Computed values

DFT (PBE) run on ZrTa2Co3B5 in P63/mmc, #194 finished: net spin moment = 0.0 μB/atom
vdW-DF run on MoVSe4 in Cmmm, #65 finished: net spin moment = 0.1 μB/atom
DFT (r2SCAN) run on Pb2VO2F5 in P-1, #2 finished: net spin moment = 0.0 μB/atom
PBE+U run on SrAs2V2O8 in R-3 finished: net spin moment = 0.0 μB/atom